Computed values

* TaPd₃ intermetallic, (101̄0) surface slab, thickness ≈ 14 Å, indexed as {10-10} in the underlying hexagonal cell, Ni substituted for the outermost Pd: PBEsol density of states within about 0.2 eV of the Fermi energy 0.591 states/eV per atom